First-principles data

HSE06-D3(BJ)//r2SCAN+rVV10 run on amorphous SiO2 with 4.1 OH per nm², tricarbonyl(trimethylenemethane)ruthenium adsorbed on a full inhibitor layer of CF3COOH (bound by CF3COOH + OH* → C2O2F3* + H2O; 3.4 per nm²), 1.45 nm² cell (remark: not checked against measurements; one patch of a glass that a learned potential made; the slab has a lower form) finished: molecular ΔE_ads (negative for binding) = -0.52 eV
rev-vdW-DF2//r2SCAN+rVV10 run on bare Ru(0001), tricarbonyl(trimethylenemethane)ruthenium adsorbed on a full inhibitor layer of pyridine (bound by pyridine → pyridine*; 2.5 per nm²), less one molecule per cell,, 1.57 nm² cell (remark: not checked against measurements) finished: molecular ΔE_ads (negative for binding) = -2.51 eV
optB88-vdW//r2SCAN+rVV10 run on β-Si3N4(0001) with 6.0 OH/nm² and 6.0 NH/nm², tricarbonyl(1,3-cyclohexadiene)ruthenium adsorbed, 1.50 nm² surface unit cell (remark: not checked against measurements; the slab has a lower form) finished: molecular ΔE_ads (negative for binding) = -0.77 eV